At the r²SCAN level, rhombohedral Ni$_{2}$PtAg$_{3}$Bi$_{6}$ (R-3) shows a mean atomic volume of 23 Å³/atom.
According to HSE06, tetragonal VSn$_{3}$ (I4/mmm) has a mean atomic volume of 23 Å³/atom.
At the PBEsol level, monoclinic NiPt$_{4}$ (C2/m) shows a mean atomic volume of 14 Å³/atom.
According to HISS, LaScSe2O2 (Aea2) has a mean atomic volume of 19 Å³/atom.
According to r²SCAN, MgTi2Cr (P4/mmm) has a mean atomic volume of 17 Å³/atom.
According to rMS-RPBEl, tetragonal PdNi$_{2}$In (P4/mmm) has a mean atomic volume of 14 Å³/atom.
According to PBEsol, hexagonal Ti$_{2}$Al (P6$_{3}$/mmc) has a mean atomic volume of 16 Å³/atom.
According to LDA, monoclinic Pb$_{3}$ZnSeTe$_{3}$ (Pm) has a mean atomic volume of 33 Å³/atom.